the coincidence interface of Ru(0001) with Al-terminated α-Al2O3(0001), matched at 3:1 surface cells, rotated by 30°, Al2O3 strained by -1.6% and -1.6% by DFT (r2SCAN) (remark: not checked against measurements; an idealized interface; its electronic or magnetic state is unsure) => W$_{sep}$, cleavage plane in Ru behind its interfacial layer 5.95 J/m2
the coincidence interface of Ru(0001) with β-Si3N4(0001), matched at 25:3 surface cells, rotated by 30°, Si3N4 strained by 2.6% and 2.6% by DFT (PBEsol) (remark: not checked against measurements; an idealized interface; its electronic or magnetic state is unsure) => W$_{sep}$, cleavage plane in Ru behind its interfacial layer 5.61 J/m2